1. Cs$_2$H$_6$TeO$_6$Cl$_2$ [P2$_1$/c]: DFT-r2SCAN square root of the a-axis mean-square displacement of O at 298 K 0.170 angstrom, √⟨u_b²⟩ of O at 298 K 0.164 angstrom, 298 K rms displacement ⟨u_c²⟩^(1/2) of oxygen atoms 0.158 angstrom
2. Ni$_2$Hf$_3$Si$_3$ [Cmcm]: DFT-r2SCAN average on-site force constant of Hf 189 N/m, average on-site force constant of Ni 149 N/m, average on-site force constant of Si 203 N/m
3. TiBiSbO$_6$ [P312]: DFT-r2SCAN vibrational contribution to the free energy at 50 K 65 meV/atom, vibrational contribution to the free energy at 100 K 63 meV/atom, vibrational contribution to the free energy at 200 K 53 meV/atom, vibrational contribution to the free energy at 298 K 35 meV/atom, vibrational contribution to the free energy at 600 K -55 meV/atom, vibrational contribution to the free energy at 1000 K -230 meV/atom
4. hexagonal Ge2Sb2Te5 [P-3m1], Sb 3d core level, reference: antimony, in space group 166: DFT-r2SCAN binding energy relative to the Fermi level 528.83 eV, XPS chemical shift 0.63 eV, initial-state contribution to the binding energy shift 0.62 eV, final-state contribution to the core-level shift 0.00 eV
5. Ni$_5$Mg$_3$O$_8$ [R-3m], T/K = 600: r2SCAN+U lattice thermal conductivity κ$_L$ in the a direction 9.9 W/(m·K), b-axis lattice thermal conductivity 9.9 W/(m·K), κ$_L$ along c 9.8 W/(m·K)
6. SnGeSi2 [I-42d], at 600 K: DFT-r2SCAN lattice thermal conductivity κ$_L$ in the a direction 26 W/(m·K), b-axis lattice thermal conductivity 26 W/(m·K), κ$_L$ along c 23 W/(m·K)
7. BiSrF$_7$ [P2$_1$/m], holes: r2SCAN + spin-orbit coupling (remark: The holes are so heavy that they may hop rather than move in bands, which the calculation assumes) S (900 K, doping 1e+18 cm⁻³) 866 μV/K, S (900 K, doping 1e+19 cm⁻³) 667 μV/K, S (900 K, doping 1e+20 cm⁻³) 469 μV/K, S (900 K, doping 1e+21 cm⁻³) 274 μV/K
8. Al$_7$S$_{10}$ [R32], holes: HSE06 + spin-orbit coupling S (600 K, doping 1e+18 cm⁻³) 742 μV/K, S (600 K, doping 1e+19 cm⁻³) 544 μV/K, S (600 K, doping 1e+20 cm⁻³) 345 μV/K, S (600 K, doping 1e+21 cm⁻³) 149 μV/K
9. MgCu2-type Al$_2$Sr: DFT-r2SCAN superconducting gap parameter Δ 0.11 meV, λ$_L$ 44 nm, SC coherence length (ξ) 1000 nm, γ (with electron-phonon mass enhancement) 4.5 mJ/(K² mol of formula units), D(E$_F$) including both spins 0.45 per eV per atom, ω$_p$ 5.3 eV
10. NbF$_4$ [I4/mmm], T/K = 300: r2SCAN+rVV10 median mean free path (MFP) of heat-conducting phonons 4.5 nm, median group velocity of heat-carrying phonons 4.5 km s⁻¹, median phonon lifetime (heat-carrying modes) 1.1 ps
11. GeSbTe$_3$ [R-3]: r2SCAN+rVV10 enthalpy of formation -0.11 eV atom⁻¹
12. La$_2$Se$_3$O$_{12}$ [R-3c]: DFT-r2SCAN maximum polar LO phonon wavenumber 976 cm-1
13. Ga$_4$As$_3$N [P-43m]: DFT-r2SCAN average phonon frequency ⟨ω⟩ 217 cm-1, Debye temp. (from avg. phonon frequency) 417 K, largest phonon band gap 150 cm-1, zero-point energy 40.4 meV/atom, specific isochoric heat capacity c$_v$ at T = 298 K 0.346 kJ/(kg K)
14. AlAuTe [C2/m], holes: HSE06 + spin-orbit coupling S (900 K, doping 1e+18 cm⁻³) -16 μV/K, S (900 K, doping 1e+19 cm⁻³) -15 μV/K, S (900 K, doping 1e+20 cm⁻³) -3 μV/K, S (900 K, doping 1e+21 cm⁻³) 47 μV/K
15. Co$_3$Rb$_2$S$_4$ [Ibam]: DFT-r2SCAN Rb RMS displacement per axis at 0 K 0.054 angstrom, Co RMS displacement per axis at 0 K 0.048 angstrom, S RMS displacement per axis at 0 K 0.055 angstrom
16. LaPt [Cmcm]: DFT-r2SCAN median phonon energy weighted by contribution to the resistivity at 77 K 8.2 meV
17. LiClO$_4$·3H$_2$O [P6$_3$mc]: DFT-r2SCAN n (E ⊥ c) 1.522, refractive index n$_c$ (E ∥ c) 1.474 [expt.: refractive index = 1.482 (H4_18, at 589 nm, in the basal plane), refractive index = 1.4384 (hexagonal, single crystal, at 589 nm, along c, 298 K)]
18. Cd$_4$TeSe$_3$ [Pmm2]: r2SCAN+rVV10 and r2SCAN largest thickness-shear coupling k² 1.7 %, maximum e$_{31}$,f 0.20 C/m², highest figure of merit for piezoelectric energy harvesting 0.4 GPa
19. BaBPO$_5$ [P3$_2$21]: DFT-r2SCAN centroid of the Ba-projected phonon DOS 102 cm-1, centroid of the B-projected phonon DOS 823 cm-1, centroid of the P-projected phonon DOS 646 cm-1, centroid of the O-projected phonon DOS 531 cm-1
20. γ-SnF2 [P41212], holes: HSE06 + spin-orbit coupling max. power factor/τ (T = 300 K) 4.6 ×10¹⁰ W/(m K² s), max. power factor/τ (T = 600 K) 13 ×10¹⁰ W/(m K² s), max. power factor/τ (T = 900 K) 22 ×10¹⁰ W/(m K² s)
21. CrMgF$_4$ [C2/c], T/K = 300: r2SCAN+U frequency at which the normalised accumulated lattice thermal conductivity reaches 50% 73 cm-1, frequency at which the normalised accumulated lattice thermal conductivity reaches 90% 274 cm-1
22. Ca$_5$P$_3$F [P6$_3$/mcm], holes: HSE06 + spin-orbit coupling S (600 K, doping 1e+18 cm⁻³) 402 μV/K, S (600 K, doping 1e+19 cm⁻³) 213 μV/K, S (600 K, doping 1e+20 cm⁻³) 73 μV/K
23. Na$_2$K$_4$TeO$_6$ [P2$_1$/c]: DFT-r2SCAN total (electronic + ionic) dielectric constant 9.2
24. ZnFeF4 [Cmmm]: r2SCAN+U net magnetization 0.00 μ_B/atom